First-principles data

Crystal; Symmetry; Functional; Remark; Result
MnNi5; Cm; DFT-r2SCAN; -; mean atomic volume 11.1 Å3/atom
orthorhombic In2PtTi; Cmcm; DFT-r2SCAN; -; "Ti–Pt nearest-neighbor distance 2.48 angstrom; Pt–In nearest-neighbor distance 2.75 angstrom"
orthorhombic RhPtLiO4; Imma; DFT-r2SCAN; -; "average Bader volume of Li 3.5 Å^3; average Bader volume of Pt 12.7 Å^3; average Bader volume of Rh 11.9 Å^3; average Bader volume of O 12.8 Å^3"
orthorhombic RuSc3B7; Cmcm; DFT-r2SCAN; -; "interband ε_2 at 3 eV 14; interband ε_2 at 5 eV 8.9"
rhombohedral Al2RbCsI8; R-3; r2SCAN+rVV10; -; centroid of the occupied I 5p PDOS (E_VBM = 0) -1.13 eV
triclinic C13H10O5; P-1; r2SCAN+rVV10; -; "distance to the convex hull 281 meV per atom; cohesive energy 5.21 eV per atom; density ρ 1.53 g/cm^3"
tetragonal ZnNb2Ta; P4mm; DFT-r2SCAN; -; "450 nm reflectance 54 %; 550 nm reflectance 59 %; 633 nm reflectance 62 %; 650 nm reflectance 62 %"
C14H4S12; P-1; r2SCAN+rVV10; -; "elastic stiffness constant C45 0.0 GPa; elastic stiffness constant C46 -5.1 GPa; elastic stiffness constant C56 0.3 GPa"
monoclinic SnNpK2Br8; P2/m; r2SCAN+U; -; "average net Bader charge per K atom 0.86 e; average net Bader charge per Np atom 2.18 e; average net Bader charge per Sn atom 1.24 e; average net Bader charge per Br atom -0.64 e"
trigonal MoW2Te4Se2; P3m1; r2SCAN+rVV10; -; "zz component of the Mo electric-field-gradient tensor in its principal axis system -5.33 ×10²¹ V/m²; EFG asymmetry parameter η at the Mo site 0.00; magnitude of e²qQ/h at the Mo site 2.84 MHz; maximum molybdenum nuclear quadrupole resonance (NQR) frequency 0.851 MHz"
tetragonal ZrI4O12; P4/n; r2SCAN+rVV10; -; inverse volume compressibility 51.8 GPa
orthorhombic NiPrGe3; Cmmm; DFT-r2SCAN; -; "elastic stiffness constant C11 189 GPa; elastic stiffness constant C12 57.0 GPa; elastic stiffness constant C13 47.4 GPa; elastic stiffness constant C22 246 GPa; elastic stiffness constant C23 52.5 GPa; elastic stiffness constant C33 173 GPa"
orthorhombic Zn2Ag7MgSb2; Cmmm; DFT-r2SCAN; -; "smallest silver–silver separation d_min 2.75 angstrom; Ag–Zn nearest-neighbor distance 2.76 angstrom; Ag–Sb nearest-neighbor distance 2.84 angstrom; Mg–Ag nearest-neighbor distance 2.91 angstrom"
tetragonal Au8Pt4Ba; I4/mmm; DFT-r2SCAN; -; "average Bader volume of Ba 22.3 Å^3; average Bader volume of Pt 17.7 Å^3; average Bader volume of Au 19.0 Å^3"
orthorhombic Ga2Au2Sc5; Cmce; DFT-r2SCAN; -; "bandwidth of hyperbolic dispersion 0.00 eV; interband ε_2 averaged over 800–2500 nm 45"
cubic Zr4AlSe8; F-43m; DFT-r2SCAN; -; electronic density of states at the Fermi level N(E_F) 0.38 per eV per atom
hexagonal Al3AgMg3Ge2; P-62m; DFT-r2SCAN; -; "450 nm reflectance 65 %; 550 nm reflectance 57 %; 633 nm reflectance 63 %; 650 nm reflectance 64 %"
orthorhombic PtCaP2O7; Imma; DFT-r2SCAN; -; "electron DOS mass m_de 6.2 m0; effective density of states for electrons at T = 300 K 3.9e+20 cm⁻³; energy of the next conduction band above the lowest one 0.25 eV; hole effective mass 0.47 m0; m_h* (DOS) 4.9 m0; effective density of states in the valence band at 300 K 2.7e+20 cm⁻³"
monoclinic AgYBaO3; P21/m; DFT-r2SCAN; -; "elastic stiffness constant C11 111 GPa; elastic stiffness constant C12 65.2 GPa; elastic stiffness constant C13 83.4 GPa; elastic stiffness constant C22 138 GPa; elastic stiffness constant C23 61.9 GPa; elastic stiffness constant C33 164 GPa"
tetragonal ZnPd3; I4/mmm; DFT-r2SCAN; -; "450 nm reflectance 59 %; 550 nm reflectance 62 %; 633 nm reflectance 63 %; 650 nm reflectance 63 %"
Eu5Nb4O15; P-3m1; DFT-r2SCAN; -; "average Bader volume of Eu 17.3 Å^3; average Bader volume of Nb 9.0 Å^3; average Bader volume of O 12.8 Å^3"
tetragonal NpSbTe; P4/nmm; r2SCAN+rVV10; -; magnetization M 0.00 μB/atom
Cd2(C4O4)(OH)2; Pbca; r2SCAN+rVV10; -; "distance to the convex hull 245 meV per atom; cohesive energy 4.86 eV per atom; density ρ 3.93 g/cm^3"
Ta4AlSi; I422; DFT-r2SCAN; metallic, and in good metals electrons carry most of the heat; "electronic thermal conductivity from the Wiedemann–Franz law at 300 K 17 W/mK; Pugh's ductility index (B/G) 1.68; longitudinal acoustic velocity 5.36 km s⁻¹; v_t 3.09 km s⁻¹; average acoustic velocity 3.43 km s⁻¹; characteristic Debye temperature Θ 401 K; minimum lattice thermal conductivity κ_min 0.99 W/mK"